1. r-BN, 2D sheet, 4-layer stack: rev-vdW-DF2 electron effective mass m* 0.50 m_0
2. monoclinic ordered W<sub>0.5</sub>Mo<sub>0.5</sub>(001) slab (P2<sub>1</sub>/m), 10.4 Å thick layer: LDA density of electronic states g(E) within roughly 0.2 eV on either side of the Fermi level 0.755 states/eV per atom
3. WRuO<sub>4</sub>, thin (100)-oriented layer, ~10 Å thick ({110} of the parent tetragonal lattice), outermost O replaced by Se: r2SCAN+rVV10 computed energy gap 0.0 eV
4. tetragonal ZrCd<sub>2</sub>(110) slab (I4/mmm), 4.4 Å thick layer: PBEsol computed energy gap 0.0 eV
5. InGa2Al3As5P (Cm): MACE-MPA-0+D3(BJ) (machine-learned potential) formation energy from the elements -0.4 eV per atom
6. ZnSnO3 (C2/m), (001) surface, 6.0 Å film: optB88-vdW EA 5.8 eV
7. orthorhombic CoNiSi<sub>2</sub>(010) slab (Pmc2<sub>1</sub>), 11.5 Å thick layer: PBE (remark: doubtful: it includes the strain energy of another functional's geometry) surface energy per unit area 3.0 J/m²
8. Pb2HfTiO6 (P4mm), neutral Hf interstitial, 30-atom cell: HSE06 (remark: doubtful) computed largest energy gap near the Fermi level 0.924 eV
9. Mg3Zn2O5 (I4/mmm), (110) surface, 8.5 Å film: B3LYP EA 1.9 eV
10. cubic ordered Cs<sub>0.25</sub>Rb<sub>0.75</sub>Cl (Pm-3m): PBEsol average high-frequency dielectric constant 2.420, n<sub>∞</sub> (orientational average) 1.556, birefringence (n<sub>e</sub> − n<sub>o</sub>) 0.000
11. alpha-TeO<sub>2</sub>(100) slab, 9.6 Å thick layer: PBE (remark: doubtful: it includes the strain energy of another functional's geometry) surface energy per unit area 0.6 J/m²
12. cubic Mg<sub>2</sub>OsH<sub>6</sub>(111) slab (Fm-3m), 15.3 Å thick layer: PBE computed E<sub>g</sub> (direct) 3.323 eV